Simulation summary

InRuScZr (space group P4mm), (110) slab, slab thickness = 11.4 Å | r²SCAN+SOC (remark: doubtful: it includes the strain energy of another functional's geometry) | surface energy γ: 1.59 J/m^2